Computed values

According to r²SCAN+rVV10, NaI·2H2O (P-1) has a hydrostatic pressure coefficient of the energy gap of 164 meV/GPa, a computed derivative of the band gap with respect to ln V of -2.79 eV, a computed dE_g^dir/d ln V of -2.54 eV and a bulk modulus B of 17.0 GPa.
At the r²SCAN+rVV10 level, C7H7Cl2CuNO (P-1) shows an electron mass 4° off the [111] direction of 12 m₀.
At the r²SCAN level, Sc2Mg2Cu (I4/mmm) shows a single-crystal elastic constant C11 of 106 GPa, a single-crystal elastic constant C12 of 33.1 GPa, a single-crystal elastic constant C13 of 47.1 GPa, a single-crystal elastic constant C33 of 63.6 GPa, a single-crystal elastic constant C44 of 56.5 GPa and a single-crystal elastic constant C66 of 34.0 GPa.
At the r²SCAN level, HfCuKF7 (Cmcm) shows a B/G of 2.45, a longitudinal sound velocity of 4.24 km/s, a transverse speed of sound of 2.18 km/s, an average acoustic velocity of 2.44 km/s, a Debye temperature TD of 308 K and a minimum phonon thermal conductivity of 0.86 W m-1 K-1.
At the r²SCAN+U level, Pt2PdCoO6 (Cmmm) shows a hull distance of 0.0 meV per atom, a D_calc of 9.74 g/cm^3 and a SOC-corrected formation energy of -0.900 eV atom⁻¹.
According to r²SCAN, V6Cr5Co (Immm) has a mean V Bader volume of 11.1 Å3, a mean Cr Bader volume of 13.5 Å3 and a mean Co Bader volume of 15.5 Å3.
At the r²SCAN + SOC level, Sc2Si9B36C (Cm) shows an electronic band gap at the r2SCAN+SOC level of 0.82 eV.
According to r²SCAN+rVV10, ZnSn4Sb5 (R3m) has a 400–700 nm absorption cross section per volume of a sphere in water in the small-particle limit of 9.9 μm²/μm³ and a 700–1350 nm absorption cross section per volume of a sphere in water in the small-particle limit of 5.0 μm²/μm³.
According to r²SCAN+U, ZrGeMoO6 (P42nm) has a mean Bader effective charge QB of Zr of 2.71 e, a mean Bader effective charge QB of Ge of 2.56 e, a mean Bader effective charge QB of Mo of 2.40 e and a mean Bader effective charge QB of O of -1.28 e.
At the r²SCAN level, Ni6LaGe4 (P-6m2) shows a closest Ni–Ge contact distance of 2.38 angstrom and a closest La–Ge contact distance of 3.01 angstrom.
At the r²SCAN level, InCa2Ge (Amm2) shows a CIELAB lightness L* of 73, a CIELAB a* (+ red, − green) of 5, a color parameter b* of 0.00 and a CIE 1976 a,b chroma of 5.
According to r²SCAN+U shifted to the HSE06 gap, LiMnVO4 (Cmcm) has a na(589 nm) of 2.17, a nb(589 nm) of 2.23 and a real part of the refractive index for E ∥ c at 589 nm of 2.13.
At the r²SCAN level, Pd2Mg3Sr2 (C2/m) shows a bulk modulus B0 of 42 GPa.
At the r²SCAN level, TbAl3 (R-3m) shows a single-crystal elastic constant C11 of 152 GPa, a single-crystal elastic constant C12 of 31.8 GPa, a single-crystal elastic constant C13 of 46.6 GPa, a single-crystal elastic constant C33 of 175 GPa, a single-crystal elastic constant C44 of 78.2 GPa and a single-crystal elastic constant C14 of -1.2 GPa.
According to r²SCAN, Y3RhPd2 (Cmmm) has an Y 4d PDOS per atom integrated over occupied states of 2.0, a DOS-weighted average of E − EF over occupied Y 4d states of -2.50 eV, a Rh 4d PDOS per atom integrated over occupied states of 8.4, a DOS-weighted average of E − EF over occupied Rh 4d states of -2.42 eV, a Pd 4d PDOS per atom integrated over occupied states of 9.3 and a DOS-weighted average of E − EF over occupied Pd 4d states of -3.45 eV.
At the r²SCAN level, Pt7TiCa2P3 (I-4m2) shows a mean Bader effective charge QB of Ca of 1.44 e, a mean Bader effective charge QB of Ti of 1.71 e, a mean Bader effective charge QB of Pt of -0.58 e and a mean Bader effective charge QB of P of -0.17 e.
According to r²SCAN, MnNiCuZn (F-43m) has a net magnetic moment μ of 1.07 μB/atom.
According to r²SCAN, Nb4InB2S (P-6m2) has a shear modulus of 112 GPa, an E-modulus of 274 GPa, a Poisson's coefficient ν of 0.22, a D_calc of 7.29 g/cm^3, a bulk modulus B of 165 GPa and a universal anisotropy factor AU of 0.09.
At the HSE level, GaSr3Na3As4 (P63mc) shows a computed electronic band gap of 1.07 eV.
According to r²SCAN, IrNiFe4Si2 (P-4m2) has a single-crystal elastic constant C11 of 378 GPa, a single-crystal elastic constant C12 of 109 GPa, a single-crystal elastic constant C13 of 192 GPa, a single-crystal elastic constant C33 of 291 GPa, a single-crystal elastic constant C44 of 132 GPa and a single-crystal elastic constant C66 of 49.3 GPa.
At the r²SCAN+U level, CaTiVO5 (C2/c) shows a mean Ca Bader volume of 12.2 Å3, a mean Ti Bader volume of 6.8 Å3, a mean V Bader volume of 8.3 Å3 and a mean O Bader volume of 14.2 Å3.
According to r²SCAN shifted to the HSE06 gap, MgLaNaTeO6 (P21/m) has an energy at which direct absorption first reaches 1 per micrometre of 5.25 eV, a computed absorption threshold measured from the band-gap energy of 0.53 eV, an energy at which direct absorption first reaches 10 per micrometre of 5.73 eV, an α_dir(589 nm) of 0.00 per μm and a limiting efficiency of a 0.5-micrometre-thick solar cell based on the direct absorption spectrum of 0.0 %.
According to r²SCAN+rVV10, Tl3BiSc2Te6 (C2/m) has a hole eff. mass (2° from ab-plane normal) of 0.17 m₀, a hole effective mass at 2° from the a axis of 0.29 m₀ and a mh* along b of 0.30 m₀.
At the r²SCAN+U+rVV10 level, Cs3Mo2Cl9 (P63/mmc) shows a Curie–Weiss θ of -303 K.
At the r²SCAN+rVV10 level, CaAt2 (P-3m1) shows a hull distance of 0.0 meV per atom, a D_calc of 5.92 g/cm^3 and a SOC-corrected formation energy of -1.433 eV atom⁻¹.
According to r²SCAN, pyrite PtP2 has a m*_DOS (electrons) of 1.4 m₀, a Nc at 300 K of 4.3e+19 per cm³, a splitting between the lowest and second-lowest conduction bands of 0.00 eV, a mh* of 0.24 m₀, a density of states effective mass of holes of 1.4 m₀ and a valence band effective density of states Nv at 300 K of 4.1e+19 per cm³.
At the r²SCAN level, AlCo2Hf2 (Immm) shows a single-crystal elastic constant C11 of 241 GPa, a single-crystal elastic constant C12 of 108 GPa, a single-crystal elastic constant C13 of 138 GPa, a single-crystal elastic constant C22 of 299 GPa, a single-crystal elastic constant C23 of 71.5 GPa and a single-crystal elastic constant C33 of 250 GPa.
At the r²SCAN level, Al2Sr3Si3 (Cmcm) shows a closest Si–Si contact distance of 2.35 angstrom, a closest Al–Si contact distance of 2.52 angstrom and a closest Sr–Si contact distance of 3.19 angstrom.
According to r²SCAN, Sc3TiPt12 (P4/mmm) has a ΔHf of -1.08 eV atom⁻¹.
According to r²SCAN, Ag2PdCa4 (R-3m) has a Pd 4d PDOS per atom integrated over occupied states of 9.7, a DOS-weighted average of E − EF over occupied Pd 4d states of -2.81 eV, an Ag 4d PDOS per atom integrated over occupied states of 9.9 and a DOS-weighted average of E − EF over occupied Ag 4d states of -5.27 eV.
According to r²SCAN+rVV10, Bi2S2ICl (Pmm2) has a density of states effective mass of holes of 1.3 m₀, a valence band effective density of states Nv at 300 K of 3.7e+19 per cm³ and a valence-band separation Ev1 − Ev2 of 0.45 eV.
At the r²SCAN level, AgYSrS3 (P21/m) shows a mean Ag Bader volume of 18.4 Å3, a mean Sr Bader volume of 19.2 Å3, a mean Y Bader volume of 14.4 Å3 and a mean S Bader volume of 30.2 Å3.